First-principles data

At the r2SCAN level, O-deficient site (V_O) with 2 F added, close to the a-Al<sub>2</sub>O<sub>3</sub>/a-InGaZn<sub>4</sub>O<sub>7</sub> interface (in the amorphous Al<sub>2</sub>O<sub>3</sub>, 0.4 Å away from interface 2) (remark: one site in one model; not checked against measurements) shows an E<sub>bind</sub>(2 F) referenced to free atoms, positive for binding, q = 0 for both initial and final states of 11.13 eV.

At the r2SCAN level, a vacant O site with 2 additional F near the a-SiO<sub>2</sub>/a-InGaZnO<sub>4</sub> interface (model #2) (in the amorphous InGaZnO<sub>4</sub>, 0.5 Å away from interface 2) (remark: one site in one model; not checked against measurements) shows an E<sub>bind</sub>(2 F) referenced to free atoms, positive for binding, q = 0 for both initial and final states of 10.71 eV.

According to HISS, O-deficient site (V_O) with 2 F added, close to the a-HfO<sub>2</sub>/a-InGaZnO<sub>4</sub> interface (in the amorphous InGaZnO<sub>4</sub>, 6.3 Å away from interface 1) (remark: one site in one model; includes a wider rearrangement of the stack; not checked against measurements) has an E<sub>bind</sub>(2 F) referenced to free atoms, positive for binding, q = 0 for both initial and final states of 8.99 eV and a total detachment energy of 2 F to free atoms, Fermi level at the conduction band edge of amorphous InGaZnO<sub>4</sub> of 8.99 eV.

At the HISS level, O-deficient site (V_O) with 2 F added, close to the a-Al<sub>2</sub>O<sub>3</sub>/a-InGaZnO<sub>4</sub> interface (in the amorphous InGaZnO<sub>4</sub>, 1.5 Å away from interface 1) (remark: one site in one model; a nearby site is lower; a lower state of another sort isn't counted; a lower structure may be missing; not checked against measurements) shows a passivation energy gain relative to 2 free F atoms (positive = bound), for the Fermi level at E<sub>V</sub> in a-InGaZnO<sub>4</sub> of 3.49 eV and a total detachment energy of 2 F to free atoms, Fermi level at midgap of amorphous InGaZnO<sub>4</sub> of 7.04 eV.

At the HSE06 level, O-deficient site (V_O) with 2 F added, close to the a-HfO<sub>2</sub>/a-InGaZn<sub>4</sub>O<sub>7</sub> interface (in the amorphous HfO<sub>2</sub>, 1.0 Å away from interface 1) (remark: one site in one model; the defect moves or rebonds away from this site; a lower structure may be missing; not checked against measurements) shows a passivation energy gain relative to 2 free F atoms (positive = bound), for the Fermi level at E<sub>V</sub> in a-InGaZn<sub>4</sub>O<sub>7</sub> of 3.06 eV, a total detachment energy of 2 F to free atoms, Fermi level at midgap of amorphous InGaZn<sub>4</sub>O<sub>7</sub> of 5.53 eV and a total detachment energy of 2 F to free atoms, Fermi level at the conduction band edge of amorphous InGaZn<sub>4</sub>O<sub>7</sub> of 8.00 eV.

According to HISS, an O vacancy with added 2 F near the interface of amorphous Al2O3 on bixbyite In2O3(001) (0.1 Å into the amorphous Al2O3 from interface 1) (remark: one site in one model; a nearby site is lower; a lower state of another sort isn't counted; a lower structure may be missing; not checked against measurements) has a binding energy (positive if bound) relative to 2 free F atoms (Fermi level at the VBM of bixbyite In2O3) of 3.37 eV and a binding energy (positive if bound) relative to 2 free F atoms (Fermi level at mid-gap of bixbyite In2O3) of 6.92 eV.

At the HSE06 level, O-deficient site (V_O) with 2 F added, close to the a-HfO<sub>2</sub>/a-In<sub>2</sub>O<sub>3</sub> interface (in the amorphous HfO<sub>2</sub>, 2.0 Å away from interface 1) (remark: one site in one model; not checked against measurements) shows an E<sub>bind</sub>(2 F) referenced to free atoms, positive for binding, q = 0 for both initial and final states of 10.62 eV.